With r²SCAN+rVV10, we obtain for monoclinic Cd2Ge2As3P (C2, No. 5) a net magnetic moment μ of 0.00 μ_B/atom.
Calculations on tetragonal AgK5I4 (I4/mmm, No. 139) with r2SCAN yield a net magnetic moment μ of 0.00 μ_B/atom.
With r2SCAN, we obtain for monoclinic RuGe2 (C2/m, No. 12) a volume per atom of 15.6 Å³/atom.
Calculations on Fe7Co4Ga (P-1) with r2SCAN yield a shear modulus G of 98 GPa and a Young modulus of 249 GPa.
With r2SCAN, we obtain for monoclinic Ga8O18B4 (Cm, No. 8) a shear modulus G of 70 GPa and a Young modulus of 182 GPa.
With AFQMC on cohesion (against r²SCAN+rVV10), we obtain for orthorhombic SiTe (Cmc21, No. 36) a change in cohesive energy on going from DFT to auxiliary-field QMC of -0.06 eV per atom.
Calculations on rocksalt ScS (Fm-3m, No. 225) with LDA yield a net magnetic moment μ of 0.00 μ_B/atom.
Calculations on cubic Al3Y12O5 (Ia-3d, No. 230) with r2SCAN (remark: the magnetic order is undecided) yield a net magnetic moment μ of 0.12 μ_B/atom.
With r2SCAN, we obtain for tetragonal Pt4Si (P4/nmm, No. 129) a net magnetic moment μ of 0.00 μ_B/atom.
With r2SCAN, we obtain for the monoclinic GePN3(100) surface (P21, No. 4) a VBM depth below vacuum of 7.59 eV.
With HSE06, we obtain for monoclinic Na2Cs2B10O17 (C2/c, No. 15) a calculated band-gap energy of 6.64 eV.
Calculations on orthorhombic AlCuTeS (I212121, No. 24) with r2SCAN yield a calculated band-gap energy of 1.18 eV.
Calculations on orthorhombic SiS2 (Ibam, No. 72) with the RPA on formation and cohesion (on r²SCAN's orbitals) yield an E_coh (RPA) of 4.09 eV per atom and a formation energy from exact exchange plus RPA correlation (EXX+RPA) of -0.78 eV per atom. In the lab, SiS2 (Ibam) shows a cohesive energy of 4.21 eV per atom (heats of formation) and a formation enthalpy of -250.6 kJ/mol (298 K).
Calculations on Ni(NH3)2C2O4 (C2/c) with r²SCAN+rVV10 yield a net magnetic moment μ of 0.00 μ_B/atom.
With r2SCAN, we obtain for MnFeP2 (Pmc21) a bulk modulus of 148 GPa.
Calculations on orthorhombic Cd3Se2S (Cmc21, No. 36) (start: HSE06) with derived from G0W0 from HSE06 yield a band gap increase from HSE06 to G0W0 of 0.49 eV.
With r²SCAN+rVV10, we obtain for monoclinic Zn3Te2Se (Cc, No. 9) a volume per atom of 26.1 Å³/atom.
Calculations on trigonal InTi2 (P-3m1, No. 164) with r2SCAN yield a net magnetic moment μ of 0.27 μ_B/atom.
With r2SCAN, we obtain for the (105) surface of Ti5TaOs4 (P4/mmm) a surface energy of 2.92 J m-2.
With G0W0 from HSE06, we obtain for chalcopyrite AlCuTe2 an E_g^dir − E_g (HSE06+G0W0) of 0.00 eV.
Calculations on KB6 (Pm-3m) with r2SCAN yield a bulk modulus of 139 GPa.
With r2SCAN, we obtain for tetragonal GaNaS2 (I-42d, No. 122) a net magnetic moment μ of 0.00 μ_B/atom.
Calculations on the trigonal Al3Ca3SbSi2O14(20-21) surface (P321, No. 150) with r2SCAN (remark: may be polar) yield a surface energy of 1.53 J m-2.
Calculations on tetragonal InZn2Ti2 (P4/m, No. 83) with r2SCAN yield an E_f of -0.20 eV per atom.